Calculated properties

an O vacancy with added 2 H near the interface of amorphous HfO2 on amorphous InGa3Zn2O8, 2.0 Å into the amorphous HfO2 from interface 1
functional: HISS
remark: one site in one model; one charge is only metastable; the passivant doesn't stay bonded at the defect; includes a wider rearrangement of the stack; the same calculation in HSE06 missed its lab check
transition level above valence band of amorphous InGa3Zn2O8 (+4/+2): 4.26 eV